Simulation summary

| formula | symmetry | system | theory | remark | enthalpy of formation [eV per atom] | experimental value |
|---|---|---|---|---|---|---|
| cubic LuN$_2$ | Fm-3m, No. 225 | - | PBE | - | -0.07 | - |
| orthorhombic Fe$_3$CoB$_4$ | Imm2, No. 44 | - | PBEsol | - | -0.45 | - |
| rhombohedral CrMoC$_2$ | R-3m, No. 166 | - | SevenNet-l3i5 (machine-learned potential) | - | 0.16 | - |
| ZrPtP2Cl2 | P2/m | - | LAK | doubtful: it includes the strain energy of another functional's geometry | -0.63 | - |
| cubic Ga$_4$AsP$_3$ | P-43m, No. 215 | - | PBE+D3(BJ) | - | -0.41 | - |
| rhombohedral CdHgSe$_2$ | R3m, No. 160 | - | LDA | - | -0.36 | - |
| trigonal Ga$_2$Al$_4$NSb$_5$ | P3m1, No. 156 | - | LAK | doubtful: it includes the strain energy of another functional's geometry | -0.05 | - |
| trigonal GeBiSb$_3$Se$_7$ | P3m1, No. 156 | - | PBE | doubtful: it includes the strain energy of another functional's geometry | -0.27 | - |
| HfZrO4 | R-3m | - | PBE | doubtful: it includes the strain energy of another functional's geometry | -3.45 | - |
| hexagonal WReS$_2$Se$_2$ | P-6m2, No. 187 | - | LDA | - | -0.51 | - |
| orthorhombic In$_2$Ga$_3$AlSb$_6$ | Pmm2, No. 25 | - | PET-OMat-S (machine-learned potential) | - | -0.12 | - |
| cubic W$_3$Pt | Pm-3m, No. 221 | - | SevenNet-l3i5 (machine-learned potential) | - | -0.03 | - |
| Fe2Mn3 | I4/mmm | - | PET-OMat-S (machine-learned potential) | not the ground state | 0.08 | - |
| rhombohedral Li$_2$BiNbO$_6$ | R-3, No. 148 | - | revPBE | doubtful: it includes the strain energy of another functional's geometry | -1.72 | - |
| orthorhombic HfZrTi$_2$O$_8$ | Cmm2, No. 35 | - | SevenNet-0 (machine-learned potential) | - | -3.24 | - |
| trigonal Sc$_2$Ge$_2$Te$_5$ | P3m1, No. 156 | P3m1 chemical order, 36% hetero-pairs | LDA | doubtful: it includes the strain energy of another functional's geometry | -0.66 | - |
| trigonal MoReS$_2$Se$_2$ | P3m1, No. 156 | - | PBE | doubtful: it includes the strain energy of another functional's geometry | -0.48 | - |
| Sc2GaN3 | I4/mmm | - | PBE | doubtful: it includes the strain energy of another functional's geometry | -1.23 | - |
| trigonal Pd$_3$Ni$_5$Ge$_2$Si$_2$ | P3m1, No. 156 | - | PET-OMat-S (machine-learned potential) | - | -0.38 | - |
| orthorhombic Pb$_2$WO$_5$ | Pnma, No. 62 | - | PBEsol | doubtful: it includes the strain energy of another functional's geometry | -1.71 | - |
| monoclinic SiGe | Pm, No. 6 | - | PET-OMat-S (machine-learned potential) | - | 0.02 | - |
| W2Nb | I4/mmm | - | SevenNet-0 (machine-learned potential) | - | -0.17 | - |
| NaBaInP2 | P-4m2 | - | PET-OMAD-S (machine-learned potential) | - | -0.20 | - |
| cubic zirconium silicate | F-43m, No. 216 | - | r2SCAN | doubtful: it includes the strain energy of another functional's geometry | -3.17 | ZrSiO4 (phase not stated): formation enthalpy -2023.8 kJ/mol (298 K) |
| Mo2S3Te | P-6m2 | P3m1 order with 15% unlike pairs | PBE+D3(BJ) | - | -0.77 | - |
| orthorhombic BaMgHfZrO$_6$ | Pmmm, No. 47 | - | r2SCAN | doubtful: it includes the strain energy of another functional's geometry | -3.24 | - |
| trigonal NbW$_2$CN$_2$ | P3m1, No. 156 | - | r2SCAN | - | -0.53 | - |
| trigonal Mg$_3$Zn$_5$O$_8$ | P3m1, No. 156 | P3m1 chemical order, 25% hetero-pairs | PBE+D3(BJ) | doubtful: it includes the strain energy of another functional's geometry | -1.93 | - |
| Hf3Se2S4 | P-1 | - | PET-OMAD-S+D3(BJ) (machine-learned potential) | - | -1.58 | - |
| niobium diselenide | - | free-standing 2D crystal | PBEsol | - | -0.86 | - |
| monoclinic W$_4$S$_5$Se$_3$ | Pm, No. 6 | Pm chemical order, 25% hetero-pairs | LDA | doubtful: it includes the strain energy of another functional's geometry | -0.86 | - |
| trigonal In$_2$GaP$_2$Sb | P3m1, No. 156 | - | PBEsol | - | -0.12 | - |